Computed values

r²SCAN gives Mn substituting for Al at the (211) twin boundary in θ-CuAl2 (substituting for Al 1.5 Å from the boundary plane, one solute atom per 0.74 nm²) (remark: not checked against measurements) a bulk-to-segregation-site energy difference for the solute, substitutional in bulk CuAl<sub>2</sub> as reference (negative = exothermic segregation) of -0.26 eV.